First-principles data

Rh3Pb2S2 (R-3m), -2% biaxial strain in the (0001) plane
functional: MACE-MPA-0 (machine-learned potential)
volume per atom: 18.9 Å3/atom

matlockite-type BaFCl (P4/nmm), at 2 GPa
functional: HSE06@PBE
calculated direct band gap: 6.811 eV

GaAl3N4 (Pm)
functional: DFT (PBEsol)
volume per atom: 10.7 Å3/atom

ZrTiSi2 (Pmmn)
functional: PW91
electronic density of states near the Fermi level (within about 0.2 eV): 0.399 states/eV per atom